Simulation summary

Task: estimate the SCAN+rVV10 result for the (100) surface of Rh3Sn (I4/mmm) (5.9 Å film).
Answer: work function φ 4.81 eV

Task: estimate the PET-OMat-S (machine-learned potential) result for Hf3Nb3B4 (Amm2, orthorhombic).
Answer: B_0 194 GPa

Q: What does HSE06 give for a vanadium dioxide(100) slab (I4/m, tetragonal) (slab thickness = 15.0 Å) (remark: doubtful)?
A: The electron affinity χ is 6.20 eV.

Task: estimate the PBEsol result for the (10-10) surface of La6RhSn2 (P-62m) (22.0 Å film).
Answer: N(E) within ~0.2 eV of E_F 1.121 states/eV per atom

Q: What does SevenNet-l3i5 (machine-learned potential) give for La2Pd6Al (P-3m1, trigonal)?
A: The formation energy from the elements is -0.86 eV atom⁻¹.

Q: What does PET-MAD-S 1.6 (machine-learned potential) give for RuGeSi (P4/nmm)?
A: The atomic volume is 15.1 Å³ per atom.

Task: estimate the HSE06 result for a K2BaCd2Te4(010) slab (C2/m, monoclinic) (slab thickness = 6.9 Å).
Answer: IP 3.50 eV

Q: What does HSE06 give for a (100) film of Y2NBi (about 11 Å thick (on the ordered crystal's own axes), with Al for the outermost Y)?
A: The work function φ is 3.75 eV.

Task: estimate the SCAN+rVV10 result for a sulfur substitutional on oxygen (site 2 of 3) in CaMg3C4O12 (R32, rhombohedral) (sublattice concentration 1/24) (remark: doubtful: it includes the strain energy of another functional's geometry).
Answer: ΔE_sub 4.47 eV

Q: What does PET-OMat-S (machine-learned potential) give for a neutral platinum vacancy in platinum ditelluride (Pa-3, cubic) (supercell of 24 atoms, under platinum-rich conditions)?
A: The E_f is 0.55 eV.

Q: What does optPBE-vdW give for a slab cut parallel to the (10-10) plane of Nb6CN2 (around 9 Å in thickness, indices relative to the ordered structure's axes, outermost Nb exchanged for Ti)?
A: The N(E) within ~0.2 eV of E_F is 0.555 states/eV per atom.

Task: estimate the HSE06 result for a neutral gallium antisite on the antimony site (next to 3 Al and 1 Ga) in GaAl3As2Sb2 (R3m, rhombohedral) (32-site supercell, all Δμ = 0 relative to the elemental phases) (remark: doubtful: it includes the strain energy of another functional's geometry).
Answer: E_f 2.02 eV

Q: What does HSE06 give for the (10-10) surface of La4Au2Ag3 (P-3m1) (8.8 Å film)?
A: The work function φ is 3.00 eV.

Q: What does r2SCAN give for YFe4Sn6 (I-42m)?
A: The formation energy from the elements is -0.02 eV atom⁻¹.

Q: What does HSE06 give for Au substituting for Pd (site 3 of 3) in La2Pd4InSi3 (P-4m2) (1 in 16)?
A: The N(E) within ~0.4 eV of E_F is 0.437 states/eV per atom.

Q: What does HISS+SOC give for a two-dimensional (2D) nanosheet of Sr2SnI6 (C2/m, monoclinic) (1-layer)?
A: The electron band mass is 0.49 m₀.

Task: estimate the r2SCAN result for a Fe2PdAl2B2(100) slab (Cmmm, orthorhombic) (slab thickness = 5.8 Å).
Answer: γ_surf 2.49 J/m2

Q: What does WC give for a Hf3ZnGa3(100) slab (C2/m, monoclinic) (slab thickness = 9.5 Å)?
A: The N(E) within ~0.2 eV of E_F is 0.618 states/eV per atom.

Task: estimate the r2SCAN result for a neutral scandium vacancy in Sc2IrCo3 (R-3m, rhombohedral) (24-atom host supercell).
Answer: mean outward relaxation of the nearest neighbours around the defect -0.050 Å and maximum change in position of a host atom 0.277 Å

Q: What does PBEsol give for Sb substituting for Ti in Cs2Ag2TiS4 (P42/mcm) (1 in 4)?
A: The cell spin magnetic moment is 0.999 Bohr magnetons and the largest single-site spin moment (m_max) is 0.151 Bohr magnetons.

Task: estimate the PBEsol+DMFT result for the (001) surface of RhGa4 (P-421c) (6.5 Å film).
Answer: calculated bandgap energy 0.00 eV

Q: What does BEEF-vdW give for a MnP-type nickel germanide(110) slab (slab thickness = 8.7 Å) (remark: doubtful: it includes the strain energy of another functional's geometry)?
A: The γ_surf is 1.56 J/m2.

Q: What does HSE06 give for a FePt5(110) slab (P4/mmm, tetragonal) (slab thickness = 7.7 Å)?
A: The calculated bandgap energy is 0.00 eV.

Task: estimate the HSE06 result for a LaScNi2Ga2(10-10) slab (P-3m1, trigonal) (slab thickness = 3.7 Å).
Answer: calculated bandgap energy 0.00 eV